Simulation summary

C4H5N2O3P in P21/c, under an applied pressure of 2 GPa | HSE06+D3(BJ) | calculated bandgap 3.84 eV